{"compound": "cubic Ni3CoSi8", "space_group": "Pm-3m", "system": "under uniaxial strain of -2.25% in the [110] direction, other dimensions fixed", "method": "HISS", "computed E_g [eV]": 0.00}
{"compound": "monoclinic RhBiI6", "space_group": "C2", "system": "under uniaxial strain of -0.75% in the [100] direction", "method": "rVV10", "V/N [Å3/atom]": 38.6}
{"compound": "K3In2Br5", "space_group": "I4/mmm", "method": "CAM-B3LYP", "V/N [Å3/atom]": 37.9}
{"compound": "monoclinic Y6Ge3Se2S", "space_group": "C2/m", "system": "under biaxial strain of +1.5% in the (001) plane, other dimensions fixed", "method": "r2SCAN", "DOS within ~0.4 eV of E_F [states/eV per atom]": 0.198, "energy relative to the unstrained structure [meV/atom]": 5.624, "avg. in-plane stress (+ = tension) [GPa]": 2.417}
{"compound": "trigonal TaZrSeTe3", "space_group": "P3m1", "system": "(0001)-plane biaxial strain: +0.5%", "method": "r2SCAN+D3(BJ)", "DOS within ~0.2 eV of E_F [states/eV per atom]": 0.476, "energy relative to the unstrained structure [meV/atom]": 0.519, "avg. in-plane stress (+ = tension) [GPa]": 0.543}
{"compound": "MgCu2Sn2", "space_group": "C2/m", "method": "PBEsol", "DOS within ~0.2 eV of E_F [states/eV per atom]": 0.297}
{"compound": "monoclinic NiCoZr2", "space_group": "P2_1/m", "system": "(001)-plane biaxial strain: -1%", "method": "MACE-MPA-0 (machine-learned potential)", "lowest zone-center optical phonon frequency (negative if imaginary) [1/cm]": 73.57}
{"compound": "Nb2Sn", "space_group": "Cmmm", "method": "SG4", "V/N [Å3/atom]": 18.5}
{"compound": "trigonal ordered Cd0.75Zn0.25S0.75Te0.25", "space_group": "P3m1", "method": "r2SCAN", "computed E_g [eV]": 0.19}
{"compound": "TiPtSi", "space_group": "F-43m", "method": "LDA", "V/N [Å3/atom]": 16.3}
{"compound": "TbRu2B2", "space_group": "I4/mmm", "system": "-0.5% uniaxial strain along [110]", "method": "HSEsol", "computed E_g [eV]": 0.00}
{"compound": "orthorhombic MoTa5", "space_group": "Cmmm", "method": "PET-OMAD-S (machine-learned potential)", "V/N [Å3/atom]": 17.2}